Calculated properties

crystal & space group & functional & remark & total magnetic moment per atom [μB/atom] \\
\hline
BaIr$_{5}$B$_{3}$ & #125 & r2SCAN meta-GGA & - & 0.00 \\
Ca$_{2}$CrNbN$_{4}$ & #10 & r2SCAN meta-GGA & - & 0.00 \\
Y$_{3}$CoFe$_{3}$O$_{10}$ & #12 & r2SCAN meta-GGA & - & 0.00 \\
Cr$_{2}$Sn$_{2}$S$_{5}$ & #7 & r²SCAN+rVV10 & the magnetic order is undecided & 0.67 \\